Simulation summary

| Compound | Space group | Case | Theory | Result | measured |
|---|---|---|---|---|---|
| ScLaSr2O5 | Ccce | spin-unpolarized | r²SCAN | volume per atom 16.3 Å^3/atom | - |
| ZrScCoO5 | P4mm | - | r²SCAN+U | density 4.20 g/cc; ΔE vs. competing phases 211 meV/atom | - |
| tungsten dioxide | Pbcn | - | r²SCAN+U | magnetic moment 0.67 μ_B/atom | - |
| ScLaSb | I4/mmm | spin-unpolarized | r²SCAN+rVV10 | formation enthalpy -1.02 eV atom⁻¹ | - |
| ordered Sb2Se1.5S1.5 | P2_1/m | - | r²SCAN+rVV10 | magnetic moment 0.00 μ_B/atom | - |
| Mn2Mo2C | Fd-3m | - | r²SCAN | volume per atom 12.6 Å^3/atom | - |
| CuIn2Si2N5 | Cmc21 | - | r²SCAN+rVV10 | volume per atom 12.3 Å^3/atom | - |
| U3N5 | P2_1/c | - | r²SCAN | volume per atom 14.3 Å^3/atom | - |
| FeY | I4_1/amd | - | r²SCAN | formation enthalpy 0.12 eV atom⁻¹ | - |
| magnesium metasilicate | C2/c | - | r²SCAN | elastic shear modulus 50 GPa; E-modulus 130 GPa | MgSiO3 (perovskite, Pnma): shear modulus = 177 GPa (298 K, Brillouin scattering); MgSiO3 (phase not stated): Young's modulus = 90 GPa (ceramic) |
| yttrium orthoaluminate | Cmcm | - | r²SCAN | elastic shear modulus 132 GPa; E-modulus 329 GPa | - |
| GaPdS3 | Pnma | - | r²SCAN+rVV10 | volume per atom 20.3 Å^3/atom | - |